DFT results

CrHg6 (space group Fm-3m) was studied in PET-OMat-S (machine-learned potential), where its enthalpy of formation equals 0.22 eV per atom.